First-principles data

formula & symmetry & case & method & result \\
\hline
ScGa3Al3N7 & Cm & neutral H interstitial, 42-atom cell & r²SCAN & maximum atomic displacement in the host lattice 0.171 Å \\
TaNbW$_{4}$ & P$\bar{3}$m1 & - & r2SCAN+SOC & density of states within about 0.2 eV of the Fermi energy 0.418 states/eV per atom \\
Pd$_{4}$Fe$_{7}$PtCo$_{4}$Ni$_{4}$ & I4mm & - & r²SCAN & magnetization M 1.62 μB/atom \\
Hf5Se4 & I4/m & - & PET-MAD-S 1.6 (machine-learned potential) & volume per atom 21.2 Å^3/atom \\
CsGeSbBr$_{6}$ (11$\bar{2}$0) & P312 & 10.8 Å thin film & PET-MAD-S 1.6 (machine-learned potential) & E$_{surf}$ 0.13 J/m^2 \\
Ta$_{2}$W$_{3}$C$_{5}$ & P$\bar{6}$m2 & - & r²SCAN & density of states within about 0.4 eV of the Fermi energy 0.402 states/eV per atom \\
Ce$_{2}$Ru$_{2}$Al (110) & Cmce & 10.1 Å thin film & r²SCAN & computed band-gap energy 0.00 eV \\
Cs2PoI6 & Fm-3m & (111) surface, 20.3 Å film & BLYP+D3(BJ) & E$_{surf}$ 0.25 J/m^2 \\